First-principles data

Q: What does GGA-PBE give for PtSi (Pnma, #62) (at 12 GPa)?
A: The density of states within about 0.2 eV of the Fermi level is 0.230 states/eV per atom.

Task: estimate the DFT-LDA result for PdNi (R-3m, #166) (on the lattice of CoNi).
Answer: density of states within about 0.2 eV of the Fermi level 1.478 states/eV per atom, mean Fermi velocity 3.392 10⁵ m/s, spin polarisation near the Fermi level -53.73 % and largest spin moment on one atom 0.663 μB

Task: estimate the GGA-PBEsol result for Si5C3Ge2 (R3m).
Answer: density of states within about 0.2 eV of the Fermi level 0.211 states/eV per atom

Q: What does r²SCAN give for RuCoNi (C2/m, #12) (+3% uniaxial strain along [010], other dimensions held)?
A: The density of states within about 0.2 eV of the Fermi level is 1.093 states/eV per atom, the spin polarisation near the Fermi level is -31.56 % and the largest spin moment on one atom is 1.997 μB.

Q: What does rVV10 give for Cd4SSeTe2 (Pmm2, #25) (remark: doubtful)?
A: The density of states within about 0.2 eV of the Fermi level is 0.243 states/eV per atom.

Task: estimate the PW91 result for rock-salt ZnSe.
Answer: density of states within about 0.2 eV of the Fermi level 0.285 states/eV per atom and mean Fermi velocity 4.823 10⁵ m/s

Q: What does r²SCAN+rVV10 give for AuO2F6 (P-1, #2) (remark: doubtful: the average over energy may be far from the value at the Fermi level itself, and can even change the other way)?
A: The density of states within about 0.2 eV of the Fermi level is 0.719 states/eV per atom.

Task: estimate the DFT-LDA result for Pb2CuIn (P4/mmm) (on the lattice of Pt2CuIn).
Answer: density of states within about 0.2 eV of the Fermi level 0.293 states/eV per atom and mean Fermi velocity 12.47 10⁵ m/s

Q: What does r²SCAN give for ZnS3 (Pmm2, #25) (on the lattice of MgS3) (remark: doubtful)?
A: The density of states within about 0.2 eV of the Fermi level is 0.165 states/eV per atom and the mean Fermi velocity is 12.89 10⁵ m/s.

Q: What does PBE+D3 give for MgCu (P4mm) (remark: doubtful)?
A: The density of states within about 0.2 eV of the Fermi level is 0.324 states/eV per atom.

Q: What does WC give for TiTaSi2 (Pmm2, #25)?
A: The density of states within about 0.2 eV of the Fermi level is 0.569 states/eV per atom.

Task: estimate the DFT-LDA result for RuWMo2 (Fm-3m, #225).
Answer: density of states within about 0.2 eV of the Fermi level 1.341 states/eV per atom and mean Fermi velocity 3.577 10⁵ m/s

Q: What does PW91 give for NbTi3Si2Ge2 (Pmmm) (+2.25% shear strain between [001] and [010])?
A: The density of states within about 0.2 eV of the Fermi level is 0.605 states/eV per atom.

Q: What does GGA-PBEsol give for Hg2TeS (R-3m)?
A: The density of states within about 0.2 eV of the Fermi level is 0.527 states/eV per atom and the mean Fermi velocity is 6.023 10⁵ m/s.

Q: What does GGA-PBE give for CrFeAl2Ge2 (P-4m2, #115) (+3% biaxial strain in the (100) plane)?
A: The density of states within about 0.2 eV of the Fermi level is 0.468 states/eV per atom, the spin polarisation near the Fermi level is -39.53 % and the largest spin moment on one atom is 1.750 μB.

Q: What does BLYP give for FeBS3 (R-3c, #167)?
A: The density of states within about 0.2 eV of the Fermi level is 0.495 states/eV per atom.